| Crystal | Case | Method | Remark | Result |
|---|---|---|---|---|
| an O vacancy with added F near the interface of amorphous HfO2 on amorphous SiO2 | 0.3 Å into the amorphous HfO2 from interface 1 | r²SCAN | one site in one model; a metastable level in HSE06; the same calculation in HSE06 missed its lab check | transition level above valence band of amorphous HfO2 (0/-1) 1.73 eV |
| oxygen vacancy (V_O) close to the interface between amorphous HfO$_2$ and amorphous Al$_2$O$_3$ | a-Al$_2$O$_3$ side, 1.0 Å from interface 2, local coordination 2 Al + 1 Hf | r²SCAN | one site in one model; a metastable level in HSE06; the same calculation in HSE06 missed its lab check | transition level above valence band of amorphous HfO2 (+1/0) 2.67 eV |
| an O vacancy near the interface of amorphous HfO2 on amorphous InGaZn4O7 | 2.9 Å into the amorphous InGaZn4O7 from interface 2, at a site bonded to 1 Ga + 3 Zn | HSE06 | one site in one model; one charge is only metastable; the glass itself may hold the carrier; a lower structure may be missing; this method missed its lab check | transition level above valence band of amorphous HfO2 (+2/0) 3.03 eV; transition level below conduction band of amorphous HfO2 (+2/0) 2.52 eV |
| oxygen vacancy (V_O) close to the interface between amorphous HfO$_2$ and amorphous InGa$_3$Zn$_2$O$_8$ | a-HfO$_2$ side, 0.9 Å from interface 2, local coordination 2 Hf + 1 Zn | HSE06 | one site in one model; one charge is only metastable; not converged with the cell's size; a lower structure may be missing; this method missed its lab check | transition level above valence band of amorphous HfO2 (+2/0) 3.25 eV; transition level below conduction band of amorphous HfO2 (+2/0) 2.30 eV |
| near-interface O vacancy in HfO$_2$/Si(001) | 3.8 Å into the amorphous HfO$_2$ film, measured from interface 1 (top (001) surface of Si in contact with HfO$_2$), site with 4-fold coordination to Hf | HSE06 | one site in one model; one charge is only metastable; not converged with the cell's size; a lower structure may be missing; this method missed its lab check | transition level above valence band of amorphous HfO2 (+2/0) 4.22 eV; transition level below conduction band of amorphous HfO2 (+2/0) 1.34 eV |
| Zn_Hf point defect close to the interface of amorphous HfO$_2$ on amorphous In$_3$GaZn$_2$O$_8$ | 5.8 Å from interface 2 in a-HfO$_2$, coordinated by 6 O | HSE06 | one site in one model; a metastable level; this method missed its lab check | transition level above valence band of amorphous HfO2 (-1/-2) 1.08 eV; transition level below conduction band of amorphous HfO2 (-1/-2) 4.48 eV |